Calculated properties

* free pair of neutral titanium and zinc atoms, lowest-energy state found, classical scattering from the repulsive branch, Ti incident on Zn at rest, as a function of laboratory energy: scalar-relativistic r2SCAN (remark: not checked against measurements) nuclear stopping cross section at 173 eV 290 eV Å², nuclear stopping cross section at 520 eV 515 eV Å², nuclear stopping cross section at 1732 eV 890 eV Å², nuclear stopping cross section at 5196 eV 1380 eV Å²
* free pair of neutral xenon and cesium atoms, lowest-energy state found, classical scattering from the repulsive branch, Xe incident on Cs at rest, as a function of laboratory energy: scalar-relativistic r2SCAN (remark: not checked against measurements) nuclear stopping cross section at 199 eV 710 eV Å², nuclear stopping cross section at 596 eV 1250 eV Å², nuclear stopping cross section at 1988 eV 2210 eV Å², nuclear stopping cross section at 5964 eV 3450 eV Å²
* free pair of neutral selenium and platinum atoms, lowest-energy state found, classical scattering from the repulsive branch, Se incident on Pt at rest, as a function of laboratory energy: scalar-relativistic r2SCAN (remark: not checked against measurements) nuclear stopping cross section at 140 eV 273 eV Å², nuclear stopping cross section at 421 eV 547 eV Å², nuclear stopping cross section at 1405 eV 1040 eV Å², nuclear stopping cross section at 4214 eV 1730 eV Å²
* free pair of neutral sulfur and tungsten atoms, lowest-energy state found, classical scattering from the repulsive branch, S incident on W at rest, as a function of laboratory energy: scalar-relativistic r2SCAN (remark: not checked against measurements) nuclear stopping cross section at 117 eV 120 eV Å², nuclear stopping cross section at 352 eV 224 eV Å², nuclear stopping cross section at 1174 eV 395 eV Å², nuclear stopping cross section at 3523 eV 609 eV Å²
* free pair of neutral antimony and iodine atoms, lowest-energy state found, classical scattering from the repulsive branch, Sb incident on I at rest, as a function of laboratory energy: scalar-relativistic r2SCAN (remark: not checked against measurements) nuclear stopping cross section at 196 eV 587 eV Å², nuclear stopping cross section at 588 eV 1110 eV Å², nuclear stopping cross section at 1959 eV 2100 eV Å², nuclear stopping cross section at 5878 eV 3350 eV Å²
* free pair of neutral argon and zirconium atoms, lowest-energy state found, classical scattering from the repulsive branch, Zr incident on Ar at rest, as a function of laboratory energy: scalar-relativistic r2SCAN (remark: not checked against measurements) nuclear stopping cross section at 328 eV 593 eV Å², nuclear stopping cross section at 985 eV 1050 eV Å², nuclear stopping cross section at 3284 eV 1720 eV Å², nuclear stopping cross section at 9851 eV 2470 eV Å²
* free pair of neutral phosphorus and nickel atoms, lowest-energy state found, classical scattering from the repulsive branch, Ni incident on P at rest, as a function of laboratory energy: scalar-relativistic r2SCAN (remark: not checked against measurements) nuclear stopping cross section at 289 eV 368 eV Å², nuclear stopping cross section at 868 eV 685 eV Å², nuclear stopping cross section at 2895 eV 1170 eV Å², nuclear stopping cross section at 8685 eV 1640 eV Å²
* free pair of neutral magnesium and phosphorus atoms, lowest-energy state found, classical scattering from the repulsive branch, Mg incident on P at rest, as a function of laboratory energy: scalar-relativistic r2SCAN (remark: not checked against measurements) nuclear stopping cross section at 178 eV 229 eV Å², nuclear stopping cross section at 535 eV 369 eV Å², nuclear stopping cross section at 1785 eV 560 eV Å², nuclear stopping cross section at 5354 eV 661 eV Å²
* free pair of neutral palladium and rhenium atoms, lowest-energy state found, classical scattering from the repulsive branch, Pd incident on Re at rest, as a function of laboratory energy: scalar-relativistic r2SCAN (remark: not checked against measurements) nuclear stopping cross section at 157 eV 359 eV Å², nuclear stopping cross section at 471 eV 726 eV Å², nuclear stopping cross section at 1572 eV 1450 eV Å², nuclear stopping cross section at 4715 eV 2460 eV Å²
* an isolated pair of neutral Cl and Pb atoms, lowest electronic state found, classical scattering by the repulsive part of the potential, Pb striking Cl at rest, by laboratory energy: scalar-relativistic r2SCAN (remark: not checked against measurements) nuclear stopping cross section at 684 eV 799 eV Å², nuclear stopping cross section at 2053 eV 1460 eV Å², nuclear stopping cross section at 6845 eV 2610 eV Å², nuclear stopping cross section at 20535 eV 3990 eV Å²
* free pair of neutral phosphorus and tin atoms, lowest-energy state found, classical scattering from the repulsive branch, Sn incident on P at rest, as a function of laboratory energy: scalar-relativistic r2SCAN (remark: not checked against measurements) nuclear stopping cross section at 483 eV 636 eV Å², nuclear stopping cross section at 1450 eV 1150 eV Å², nuclear stopping cross section at 4833 eV 2020 eV Å², nuclear stopping cross section at 14498 eV 2890 eV Å²
* an isolated pair of neutral F and Al atoms, lowest electronic state found, classical scattering by the repulsive part of the potential, F striking Al at rest, by laboratory energy: scalar-relativistic r2SCAN (remark: not checked against measurements) nuclear stopping cross section at 170 eV 175 eV Å², nuclear stopping cross section at 511 eV 273 eV Å², nuclear stopping cross section at 1704 eV 375 eV Å², nuclear stopping cross section at 5112 eV 447 eV Å²
* free pair of neutral sodium and cadmium atoms, lowest-energy state found, classical scattering from the repulsive branch, Cd incident on Na at rest, as a function of laboratory energy: scalar-relativistic r2SCAN (remark: not checked against measurements) nuclear stopping cross section at 589 eV 596 eV Å², nuclear stopping cross section at 1767 eV 1050 eV Å², nuclear stopping cross section at 5890 eV 1720 eV Å², nuclear stopping cross section at 17669 eV 2440 eV Å²
* free pair of neutral calcium and molybdenum atoms, lowest-energy state found, classical scattering from the repulsive branch, Mo incident on Ca at rest, as a function of laboratory energy: scalar-relativistic r2SCAN (remark: not checked against measurements) nuclear stopping cross section at 339 eV 559 eV Å², nuclear stopping cross section at 1018 eV 1030 eV Å², nuclear stopping cross section at 3394 eV 1840 eV Å², nuclear stopping cross section at 10182 eV 2700 eV Å²
* an isolated pair of neutral Ag and Sb atoms, lowest electronic state found, classical scattering by the repulsive part of the potential, Ag striking Sb at rest, by laboratory energy: scalar-relativistic r2SCAN (remark: not checked against measurements) nuclear stopping cross section at 189 eV 506 eV Å², nuclear stopping cross section at 566 eV 998 eV Å², nuclear stopping cross section at 1886 eV 1860 eV Å², nuclear stopping cross section at 5658 eV 3060 eV Å²
* free pair of neutral copper and zirconium atoms, lowest-energy state found, classical scattering from the repulsive branch, Cu incident on Zr at rest, as a function of laboratory energy: scalar-relativistic r2SCAN (remark: not checked against measurements) nuclear stopping cross section at 170 eV 314 eV Å², nuclear stopping cross section at 509 eV 596 eV Å², nuclear stopping cross section at 1697 eV 1130 eV Å², nuclear stopping cross section at 5090 eV 1810 eV Å²
* free pair of neutral manganese and selenium atoms, lowest-energy state found, classical scattering from the repulsive branch, Se incident on Mn at rest, as a function of laboratory energy: scalar-relativistic r2SCAN (remark: not checked against measurements) nuclear stopping cross section at 244 eV 445 eV Å², nuclear stopping cross section at 731 eV 828 eV Å², nuclear stopping cross section at 2437 eV 1440 eV Å², nuclear stopping cross section at 7312 eV 2160 eV Å²
* free pair of neutral rhodium and indium atoms, lowest-energy state found, classical scattering from the repulsive branch, Rh incident on In at rest, as a function of laboratory energy: scalar-relativistic r2SCAN (remark: not checked against measurements) nuclear stopping cross section at 190 eV 494 eV Å², nuclear stopping cross section at 569 eV 954 eV Å², nuclear stopping cross section at 1896 eV 1780 eV Å², nuclear stopping cross section at 5689 eV 2950 eV Å²
* free pair of neutral chromium and zinc atoms, lowest-energy state found, classical scattering from the repulsive branch, Zn incident on Cr at rest, as a function of laboratory energy: scalar-relativistic r2SCAN (remark: not checked against measurements) nuclear stopping cross section at 226 eV 389 eV Å², nuclear stopping cross section at 677 eV 692 eV Å², nuclear stopping cross section at 2257 eV 1200 eV Å², nuclear stopping cross section at 6772 eV 1880 eV Å²
* free pair of neutral neon and zinc atoms, lowest-energy state found, classical scattering from the repulsive branch, Ne incident on Zn at rest, as a function of laboratory energy: scalar-relativistic r2SCAN (remark: not checked against measurements) nuclear stopping cross section at 131 eV 126 eV Å², nuclear stopping cross section at 393 eV 218 eV Å², nuclear stopping cross section at 1309 eV 340 eV Å², nuclear stopping cross section at 3926 eV 468 eV Å²
* free pair of neutral beryllium and krypton atoms, lowest-energy state found, classical scattering from the repulsive branch, Kr incident on Be at rest, as a function of laboratory energy: scalar-relativistic r2SCAN (remark: not checked against measurements) nuclear stopping cross section at 1030 eV 428 eV Å², nuclear stopping cross section at 3089 eV 635 eV Å², nuclear stopping cross section at 10298 eV 892 eV Å², nuclear stopping cross section at 30895 eV 1010 eV Å²
* free pair of neutral gallium and cesium atoms, lowest-energy state found, classical scattering from the repulsive branch, Cs incident on Ga at rest, as a function of laboratory energy: scalar-relativistic r2SCAN (remark: not checked against measurements) nuclear stopping cross section at 291 eV 646 eV Å², nuclear stopping cross section at 872 eV 1190 eV Å², nuclear stopping cross section at 2906 eV 2190 eV Å², nuclear stopping cross section at 8719 eV 3450 eV Å²
* an isolated pair of neutral F and Cl atoms, lowest electronic state found, classical scattering by the repulsive part of the potential, F striking Cl at rest, by laboratory energy: scalar-relativistic r2SCAN (remark: not checked against measurements) nuclear stopping cross section at 154 eV 144 eV Å², nuclear stopping cross section at 461 eV 260 eV Å², nuclear stopping cross section at 1536 eV 385 eV Å², nuclear stopping cross section at 4608 eV 459 eV Å²
* free pair of neutral carbon and zirconium atoms, lowest-energy state found, classical scattering from the repulsive branch, C incident on Zr at rest, as a function of laboratory energy: scalar-relativistic r2SCAN (remark: not checked against measurements) nuclear stopping cross section at 113 eV 57.1 eV Å², nuclear stopping cross section at 339 eV 101 eV Å², nuclear stopping cross section at 1132 eV 155 eV Å², nuclear stopping cross section at 3395 eV 202 eV Å²